formula; case; theory; Δz(t = 15.17 fs) of the outgoing fragment [Å]; Δz(t = 31.23 fs) of the outgoing fragment [Å]; Δz(t = 47.73 fs) of the outgoing fragment [Å]; Δz(t = 64.85 fs) of the outgoing fragment [Å]; Δz(t = 85.85 fs) of the outgoing fragment [Å]; Δz(t = 112.85 fs) of the outgoing fragment [Å]
HfO2(-111) (monoclinic, fluorinated, 18.3 F/nm²); recoil ejection of HfF from the surface, HfF launched outward along the surface normal with 13.84 eV, all its atoms at one velocity, 3 Hf-O and 4 Hf-F surface bonds, Hf 1.78 Å below the highest atom, 1.31 nm² cell at 0 K, single run, the outgoing fragment being the kicked atoms with any ligands still hanging on, minus any that broke away; r2SCAN molecular dynamics; 0.55; 1.08; 1.58; 2.03; 2.50; 3.04